DFT results

ωB97M-V/SMD//B3LYP-D4 with no outer waters gives [Ru(C2H4NO2)(OH)(H2O)3] dissolved in water (octahedral, singlet, ligand bound by 1 amine N and 1 carboxyl O; ligand, in any protonation state: glycinate) a Ru–ligand Wiberg bond order (amine N donor) of 0.43, a Ru–O(carboxyl) Wiberg bond index of 0.35, a Wiberg bond order of the Ru–hydroxide bond of 0.45, a lowest Ru–O(H2O) WBI of 0.22 and a maximum ruthenium–water bond order (Wiberg) of 0.25.